Simulation summary

| Formula | Space group | Case | experimental value | Theory | Result |
|---|---|---|---|---|---|
| Ga3NAs2 | P3m1 | -1% uniaxial strain along [0001] | - | PBE | lattice constant a 3.817 Å; lattice constant c 9.287 Å; density 5.287 g/cm³; mean distance to the nearest neighbour 2.228 Å; shortest distance from N to its first shell of neighbours 1.955 Å; longest distance from N to its first shell of neighbours 1.955 Å |
| wurtzite GaN | P63mc | - | band gap = 3.4 eV (hexagonal) | HSE06@PBE | computed band gap 2.93 eV |
| monoclinic Cd₅MnSe₂Te₄ | Cm, monoclinic | - | - | PBE | hole mass (harmonic mean over directions) 0.156 m_e; largest spin moment on one atom 4.234 μB |
| orthorhombic ordered NiP₀.₅As₀.₅ | Amm2, orthorhombic | -1.5% biaxial strain in the (001) plane | - | PBE | density of states within about 0.4 eV of the Fermi level 0.535 states/eV per atom |